crystal & symmetry & system & method & result \\
\hline
Hf2 Ni1 Ru1 & No. 123 & lattice parameters set to Hf$_{2}$RuRh values & r2SCAN & ρλ figure of merit for basal-plane transport 12.68 10⁻¹⁶ Ω m²; (ρλ)_c 8.074 10⁻¹⁶ Ω m² \\
Ag2 Y1 & No. 139 & - & optPBE-vdW & ρλ figure of merit for basal-plane transport 15.16 10⁻¹⁶ Ω m²; (ρλ)_c 17.31 10⁻¹⁶ Ω m² \\
Nb2VC3 & P-3m1 & - & PBEsol & ρλ figure of merit for basal-plane transport 8.606 10⁻¹⁶ Ω m²; (ρλ)_c 8.761 10⁻¹⁶ Ω m²; polycrystalline Poisson's ratio ν (Hill average) 0.231; v$_{L}$ (polycrystal) 9.011 km s⁻¹; S-wave velocity of the polycrystalline material 5.332 km s⁻¹; Debye temperature from elastic constants 808.8 K \\
Ba1 Ca1 Mg1 & No. 107 & lattice parameters set to BaCaZn values & PBEsol & ρλ figure of merit for basal-plane transport 14.82 10⁻¹⁶ Ω m²; (ρλ)_c 21.32 10⁻¹⁶ Ω m² \\
hcp copper & - & - & PBEsol & ρλ figure of merit for basal-plane transport 6.505 10⁻¹⁶ Ω m²; (ρλ)_c 6.637 10⁻¹⁶ Ω m² \\
Hf2ZrPt & P4/mmm & - & r2SCAN & ρλ figure of merit for basal-plane transport 11.02 10⁻¹⁶ Ω m²; (ρλ)_c 15.51 10⁻¹⁶ Ω m² \\
Sc4ZrCu & P4/mmm & - & PBEsol & ρλ figure of merit for basal-plane transport 12.56 10⁻¹⁶ Ω m²; (ρλ)_c 18.28 10⁻¹⁶ Ω m²; polycrystalline Poisson's ratio ν (Hill average) 0.275; v$_{L}$ (polycrystal) 5.187 km s⁻¹; S-wave velocity of the polycrystalline material 2.891 km s⁻¹; Debye temperature from elastic constants 346.7 K \\
Ti3Mo2Al & P4/mmm & - & PBEsol & ρλ figure of merit for basal-plane transport 5.738 10⁻¹⁶ Ω m²; (ρλ)_c 25.42 10⁻¹⁶ Ω m²; polycrystalline Poisson's ratio ν (Hill average) 0.378; v$_{L}$ (polycrystal) 5.700 km s⁻¹; S-wave velocity of the polycrystalline material 2.529 km s⁻¹; Debye temperature from elastic constants 339.9 K \\
Ir1 Mo2 Si3 & No. 123 & - & PBEsol & ρλ figure of merit for basal-plane transport 6.807 10⁻¹⁶ Ω m²; (ρλ)_c 9.808 10⁻¹⁶ Ω m²; polycrystalline Poisson's ratio ν (Hill average) 0.381; v$_{L}$ (polycrystal) 5.833 km s⁻¹; S-wave velocity of the polycrystalline material 2.558 km s⁻¹; Debye temperature from elastic constants 361.8 K \\
Ir1 Nb2 Pd1 & No. 123 & - & N12 & ρλ figure of merit for basal-plane transport 5.960 10⁻¹⁶ Ω m²; (ρλ)_c 8.880 10⁻¹⁶ Ω m² \\
Ge1 Hf1 Ni1 & No. 186 & - & PBEsol & ρλ figure of merit for basal-plane transport 40.53 10⁻¹⁶ Ω m²; (ρλ)_c 44.23 10⁻¹⁶ Ω m²; polycrystalline Poisson's ratio ν (Hill average) 0.258; v$_{L}$ (polycrystal) 5.037 km s⁻¹; S-wave velocity of the polycrystalline material 2.876 km s⁻¹; Debye temperature from elastic constants 384.0 K \\
V2WC2 & R3m & - & PBEsol & ρλ figure of merit for basal-plane transport 8.520 10⁻¹⁶ Ω m²; (ρλ)_c 6.047 10⁻¹⁶ Ω m²; polycrystalline Poisson's ratio ν (Hill average) 0.286; v$_{L}$ (polycrystal) 7.052 km s⁻¹; S-wave velocity of the polycrystalline material 3.858 km s⁻¹; Debye temperature from elastic constants 587.6 K \\